DFT results

ErGdNiSb2 (P63mc) was studied in PBE+U, where its E$_{form}$ equals -0.95 eV atom⁻¹. ZrSnS$_4$ (No. 164) was studied in LDA (remark: doubtful: it includes the strain energy of another functional's geometry), where its E$_{form}$ equals -1.10 eV atom⁻¹. Within PBE, BaSnNb$_2$O$_6$ (No. 123) (remark: doubtful: it includes the strain energy of another functional's geometry) is found to have an E$_{form}$ of -2.33 eV atom⁻¹. Within PET-OMat-S (machine-learned potential), WPBr (No. 187) (remark: doubtful: it includes the strain energy of another functional's geometry) is found to have an E$_{form}$ of 0.25 eV atom⁻¹.